We ran DFT (PBEsol) on a single Zr adatom at a B step (with a triangular microfacet) of Hf(0001) (remark: the same calculation in r2SCAN+rVV10 missed its lab check on metal adatoms) and found that its adsorption energy of the adatom attached to the step from the lower terrace, free-atom reference (negative = bound) is -6.607 eV. We ran PBEsol at r²SCAN's lattice on the (Si_Ga–In_Ga) defect complex in wurtzite GaN (space group P63mc, No. 186) (charge +1, C1 symmetry, local vibrational mode: the 3rd highest of 7, mainly a stretch of N-Si) (remark: may lie within the host's longitudinal optical band) and found that its harmonic vibrational frequency is 753 1/cm. When an O atom (bonded to 2 Ga and 1 Zn; 2.78 Å from the defect) at an O vacancy holding one H (charge +1; as H on metal; the missing O was bonded to 3 Ga; nearest metals Ga at 1.8 Å, Ga at 1.9 Å, Ga at 2.9 Å, Ga at 3.5 Å and Zn at 3.5 Å) in amorphous Ga-Zn mixed oxide with a molar Ga-to-Zn ratio of 2:1 is calculated with r2SCAN meta-GGA (remark: such values missed their lab check; a learned potential made the glass), the electric quadrupole coupling constant C_Q of the O-17 nucleus is 5.08 MHz and the asymmetry parameter of the nuclear quadrupole interaction is 0.62. When the reaction Ru(CH2CHCHCH2)(PhEt)* → Ru(cyclo[C(CHCH3)CHCHCHCHCH])(CH2CHCHCH2)* + H* on Ru(0001) precovered with 1.3 PhEt per nm² (1.59 nm² cell, PhEt: ethylbenzene) is calculated with optB88-vdW//rev-vdW-DF2 (remark: the same calculation in rev-vdW-DF2 missed its lab check on clean surfaces' barriers; an adsorbate's ring lies on the surface, and has nearly left its metal), the activation energy (E_a) relative to the adsorbed reactant state is 0.47 eV. When a surface O atom (bonded to Si, and to Si of the adsorbate; 0.4 Å below the adsorbate-free surface's top heavy atom) beside the adsorbed product of the step O-H* + SiHMe(OEt)2 → O-SiHMe(OEt)* + EtOH on amorphous SiO2 bearing 4.1 OH groups per square nanometer (coverage 0.69 per nm²) is calculated with r²SCAN ΔSCF on r²SCAN+rVV10 geometries (remark: its lab check passed, but had no case like this; one small patch, and a learned potential made the glass; the surface is metastable, as it has a lower form; the product may have lower forms), the E_B(O 1s) (adsorbate-free surface E_vac = 0, calibrated to one experimental line) is 537.93 eV, the O 1s binding energy shift relative to the substrate peak is -0.27 eV, the initial-state component of the O 1s binding energy shift with respect to the substrate line is -0.32 eV and the O 1s XPS shift due to final-state effects, measured from the substrate's own peak is 0.05 eV. We ran DFT (PBEsol) on Ti on Hf's site in a stack of monoclinic HfO2(010) between Mo(110) electrodes (2.6 Å from the electrode's outer plane at interface 1, at a site bonded to 1 Mo + 5 O, 9.4×10¹³ per cm²) (remark: one site in one model; not checked against measurements) and found that its ΔH_f at the metal electrode's Fermi level, hcp Ti and hcp Hf references is 0.82 eV. When Ar_i in c-BAs is calculated with DD-RSH-CAM (remark: the carriers may be the host's own; a lower state may be missing; this method missed its lab check), the maximum stable charge state is 1 e and the minimum stable charge state is 0.00 e. We ran HSE06 hybrid DFT on a Ge dangling bond (backed by two Si and one Ge) with added OH near the interface of SiO2 on relaxed Si0.75Ge0.25(001) (0.9 Å into the Si0.75Ge0.25 from interface 1) (remark: one site in one model; one charge is only metastable; a lower structure may be missing; the passivant also bonds to other atoms; its rebonding leaves an atom further out short of a bond; this method missed its lab check) and found that its thermodynamic charge-state transition energy (+2/+1) from the valence band top of Si0.75Ge0.25 is -0.16 eV, its thermodynamic charge-state transition energy (+2/0) from the valence band top of Si0.75Ge0.25 is -0.30 eV and its thermodynamic charge-state transition energy (+1/0) from the valence band top of Si0.75Ge0.25 is -0.44 eV. When the reaction SiHCl* → SiH* + Cl* on Si/Ti-terminated C54-TiSi2(131) (axes a < b < c) is calculated with RPBE//rev-vdW-DF2 (remark: the saddle has no imaginary mode on a rigid slab), the activation energy (E_a) relative to the adsorbed reactant state is 0.00 eV. We ran r²SCAN+rVV10//rev-vdW-DF2 on the reaction WOF4(g) + 2/3 CH3CH2OH(g) → W(s) + 1/3 CO2(g) + CO(g) + 4 HF(g) (remark: this method missed its lab check, putting depositions too far uphill) and found that its ΔE_elec of reaction is 4.70 eV, its ΔG_rxn (200 °C, each gas at 1 bar) is 2.10 eV, its ΔG_rxn (300 °C, each gas at 1 bar) is 1.60 eV and its ΔG_rxn (400 °C, each gas at 1 bar) is 1.10 eV. We ran HSE06 hybrid DFT on Zn/W co-doped tetragonal ZrO2 (P42/nmc) with 6.25% Zn and 6.25% W on the cation sites (stress-free, one quasi-random Zr28Zn2W2O64 cell) (remark: not checked against measurements; the tetragonal cell is distorted, and is tetragonal only on average) and found that its smallest pseudocubic lattice constant is 5.076 angstrom, its intermediate pseudocubic lattice parameter is 5.078 angstrom and its longest pseudocubic lattice constant is 5.268 angstrom. We ran ωB97X-D3(BJ) on gaseous VPhCl3 (name: trichloro(phenyl)vanadium) and found that its centre-to-ligand V–C distance is 1.958 angstrom, its centre-to-ligand V–Cl distance is 2.136 angstrom, its C-V-Cl bond angle (min.) is 103 deg, its largest angle subtended at V by C and Cl is 109 deg, its smallest ∠(Cl–V–Cl) is 110 deg and its maximum Cl–V–Cl valence angle is 118 deg. We ran r2SCAN meta-GGA on the (H_i–Nb_W) defect complex in 2H-WSe2 (2H polytype, at the measured lattice, charge 0, atom: Se with 2 W at 2.53 Å and 1 Nb at 2.55 Å, 2.6 Å from the defect) and found that its net Bader charge on Se in the ground state is -0.60 e and its Δq_Bader(Se) relative to the pristine bulk is -0.06 e. When an In atom (neighbours O at 2.10, 2.13, 2.13 and 2.16 Å; H at 1.89 Å; nearest metal In at 3.25 Å; 1.89 Å from the defect) at an O vacancy holding one H (charge -1; as H on metal; the missing O was bonded to 3 In; nearest metals In at 1.8 Å, In at 2.3 Å, In at 2.5 Å, Zn at 2.9 Å and Ga at 3.0 Å) in amorphous oxide with a metal composition of In:Ga:Zn = 2:3:1 is calculated with HSE06 ΔSCF on r²SCAN geometries (remark: not checked against measurements; a learned potential made the glass; metals trap two of the electrons, and in HSE06 such forms are almost never as stable as charge +1; without the cell's charged background, about 0.2 eV higher per unit of positive charge), the In 3d core-level shift (CLS) from the mean In binding energy in the pristine film is 0.29 eV. We ran DD-r²SCAN on the (Be_C–Al_C) defect complex in C (space group Fd-3m, No. 227) (in its lowest form at each charge) and found that its relaxation volume in charge state +1 with the Fermi level at the valence band maximum is 9.3 Å3, its relaxation volume for q = +1, E_F at the CBM is 10.2 Å3, its slope of defect formation energy vs. (001) biaxial tensile strain, charge state +1, Fermi level at VBM is -487 meV/%, its dE_f/dε for uniaxial stress ∥ [110] (ε > 0 in tension, q = +1, E_F = E_VBM, min. over orientations) is -320 meV/% and its maximum strain derivative of the defect formation energy over orientations, uniaxial tension along [110], charge state +1, Fermi level at the VBM is -161 meV/%. We ran r²SCAN+rVV10 on an I atom (bonded to 2 Zn of the surface) of reacted SiH2I2 (split into FH2ISi (with F from the slab, with no bond to the surface) and I (on Zn)) on fluorinated w-ZnO(10-10), 11.9 F nm⁻² (coverage 0.75 per nm²) (remark: the surface is metastable, as it has a lower form; other products may be lower) and found that its minimum I–Zn bond distance to the substrate is 2.56 angstrom, its longest I–Zn bond length to the surface is 2.58 angstrom and its vertical offset Δz from the highest non-H atom of the pre-adsorption surface is 0.2 angstrom. When a single Al adatom at an A step (with a square microfacet) of Pd(111) is calculated with DFT (PBEsol) (remark: the same calculation in r2SCAN+rVV10 missed its lab check on metal adatoms; one such structure, met by chance), the ΔE_ads relative to the free atom, after incorporation into or rearrangement of the surface is -6.236 eV. We ran r²SCAN + T-matrix and Boltzmann transport on Bi_Mg in periclase (MgO) (charge +3, no free-carrier scattering) (remark: this method missed its lab check on dopants that give free carriers; the defect's scattering is probably a little low) and found that its defect concentration for a 10% reduction in lattice thermal conductivity at 300 K is 1.2e+19 cm^-3 and its defect concentration for a 50% reduction in lattice thermal conductivity at 300 K is 1.6e+20 cm^-3. We ran rev-vdW-DF2 on the band of the skeletal bend at Si bonded to four O (mixed with the skeletal bend at O bonded to C and Si; rock of CH3 bonded to C; the higher in wavenumber of 2 such; one mode per cell) at the reacting site after the step O-H* + Si(OEt)4 → O-Si(OEt)3* + EtOH on amorphous InGaZnO4 slab bearing 6.9 OH per square nanometer of surface (1.2 nm² cell) (remark: not checked against measurements; one small patch, and a learned potential made the glass; the product may have lower forms) and found that its out-of-plane IR intensity per cell is 0.1 km/mol. When the reaction H2O(g) → O(surface) + H2(g) on initially bare Ta(110), after adsorbing 26.1 O per nm² (0.92 nm² cell) is calculated with RPBE//r²SCAN+rVV10 (remark: r2SCAN+rVV10 missed its lab check; a rebuilt layer, which a real surface needn't reach), the integral reaction energy at this coverage, averaged from zero coverage is -1.54 eV. When the deposition of Ti5Si3(s) from 5 TiCl4(g) and 32 SiHCl3(g) with release of 29 SiCl4(g) and 16 H2(g) is calculated with rev-vdW-DF2 (remark: this method missed its lab check, putting depositions too far uphill), the ΔE_elec of reaction is 3.05 eV, the ΔG_rxn (200 °C, each gas at 1 bar) is 1.30 eV, the ΔG_rxn (300 °C, each gas at 1 bar) is 1.05 eV and the ΔG_rxn (400 °C, each gas at 1 bar) is 0.80 eV. When the band of the wag of CH2 bonded to C and N (mixed with the umbrella of CH3 bonded to C; 5 modes per cell) at the reacting site after the step Si-H* + Hf(NEt2)4 → Si-Hf(NEt2)3* + HNEt2 on H-passivated Si(100)-2×1 surface made up of H–Si–Si–H dimers (1.2 nm² cell) is calculated with DFT (PBEsol) (remark: not checked against measurements; the product may have lower forms; rough, from few k-points), the IR band intensity per simulation cell (sum over both field directions parallel to the surface) is 120 km/mol. We ran PBEsol on HSE06 geometries on N_O in c-In2O3 (charge +2, spin 1/2, about C1 symmetry, nucleus: In with 5 O at 2.09 to 2.21 Å and 1 N at 2.32 Å, 2.32 Å from the atom with the most spin) (remark: the isotropic part lacks core polarization) and found that its isotropic hyperfine coupling constant a_iso for ¹¹⁵In is -109 MHz and its anisotropic ¹¹⁵In hyperfine interaction constant b (A∥ = a + 2b) is 11.8 MHz. When the gas-phase ion-pair formation e⁻ + Ni(allyl)(hfac) → Ni(allyl)⁺ + hfac⁻ + e⁻ (hfac: hexafluoroacetylacetonato) is calculated with r²SCAN-D4//ωB97X-D3(BJ) (remark: not checked against measurements), the reaction threshold energy from thermochemistry at 0 K is 7.92 eV. We ran rev-vdW-DF2 on SiH2Br2* dissociation into SiH2Br* + Br* on ScSi(010) (Sc/Si termination, c < a < b setting) (remark: this method missed its lab check; an adsorbate has partly split; it probably has a faster way to split; no saddle was found on the path) and found that its barrier along the proposed path, relative to the adsorbed reactant is 0.00 eV. When the reaction Si-H + H2 → Si-H + H2 of one molecule with one Si-H bond in hydrogenated amorphous silicon carbonitride (a-SiCN:H, 21 at.% H, Si46N32C26H28 cell) (at one 1.47 Å bond picked for a low transition state, with the attacked Si bonded to 1 H, 2 N and 1 C, and the leaving H to 1 Si) is calculated with r²SCAN+rVV10 (remark: barely checked against measurements; the glass is a bond-switching model; this glass's gap and easiest reactions may be those of defects; probably about 0.2 eV too low, to judge by coupled cluster on molecules; the highest of 2 saddles; the H passes by way of another atom), the E(TS) − E(free molecule) − E(empty glass) is 2.20 eV and the E_act with respect to the molecule's most favorable state next to the bond is 1.33 eV. When a C atom (bonded to 2 C and O, and to O of the surface) of intact adsorbed acetylacetone (enol) on bare amorphous Al2O3 (coverage 0.90 per nm²) is calculated with r²SCAN+rVV10 (remark: one small patch, and a learned potential made the glass; at best metastable, as a reacted form is lower), the shortest C–C bond length is 1.49 angstrom, the longest C–C bond length is 1.51 angstrom, the d(C–O) is 1.50 angstrom, the C–O bond length to the surface is 1.43 angstrom and the vertical offset Δz from the highest non-H atom of the pre-adsorption surface is 1.3 angstrom. We ran r²SCAN with a full core hole on an O atom (neighbours In at 2.18 Å (which has 6 O), In at 2.18 Å (6 O), In at 2.39 Å (6 O), In at 2.50 Å (6 O)) in amorphous In-Zn mixed oxide with a molar In-to-Zn ratio of 5:1 (defect-free, quenched sample 2, 1 eV broadening, energy scale calibrated to ZnO's measured peak) (remark: not checked against measurements; a learned potential made the glass) and found that its O K-edge absorption cross section at the 1st of 3 peaks is 1.11 Mb, its O K-edge XAS peak cross-section (peak 2 of 3) is 0.73 Mb and its O K-edge absorption cross section at the 3rd of 3 peaks is 0.74 Mb. We ran r2SCAN meta-GGA on BAs (F-43m) with Ge on 1.56% of the B sites (5.7×10²⁰ cm⁻³) (periodic array of neutral dopants, at the undoped r2SCAN lattice, no spin-orbit coupling) (remark: the same calculation in HSE06 missed its lab check) and found that its theoretical Δ(E_C − E_V) on doping for the host-like band edges is -0.046 eV. When Be on B's site next to Be on B's site in h-BN (space group P63/mmc) (at the measured lattice, charge -1, spin 1/2, about C2 symmetry, nucleus: B with 3 N at 1.41 to 1.47 Å, 2.86 Å from the atom with the most spin, mean of 2 alike) is calculated with r²SCAN on HSE06 geometries (remark: in a test radical the isotropic part was over 25% off the all-electron value), the a_iso(¹¹B) is -4.13 MHz and the A_dip(¹¹B) (A∥ = A_iso + 2A_dip) is 0.55 MHz. We ran r2SCAN meta-GGA on ZrSi2 (space group Cmcm, No. 63) (C49 structure, axes c < a < b, in shear on (010) along [001], other stresses relaxed) and found that its small-strain shear modulus is 110 GPa. We ran harmonic transition-state theory on rev-vdW-DF2 on the reaction Rh(EtCp)(cod)* → Rh(cyclo[CH2CH2CHCHCH2CHCHCH])(EtCp)* + H* on Rh(111) precovered with 1.3 (EtCp) per nm² (1.57 nm² cell, cod: 1,5-cyclooctadiene) (remark: this method missed its lab check on clean surfaces' barriers; any barrier to entering the layer is left out; may be too fast, as any rise to the separated fragments isn't counted) and found that its log₁₀ of the reaction probability per gas-surface collision at 300 °C, without blocking by the layer is 0.0.